Simulation summary

Q: What does r2SCAN give for LaNb3O9 (space group P21/m)?
A: The atomic volume is 13.1 Å³ per atom.

Q: What does r2SCAN give for palladium ruthenium fluoride (PdRuF6) (space group R-3)?
A: The atomic volume is 13.1 Å³ per atom.